When Ni substituting for Ru in YRu2GeP (space group I4mm) (1 in 10) is calculated with DFT-r2SCAN, the DOS near EF (about ±0.4 eV) is 0.384 states/eV per atom.
When the (100) BeCd3Te4 surface (space group I-42m) (film 15.7 angstroms in thickness) is calculated with DFT-HSE06, the mean NN distance is 2.573 Å, the distance between the top and bottom atomic planes of the slab is 16.23 Å and the separation of the closest pair of atoms is 2.376 Å.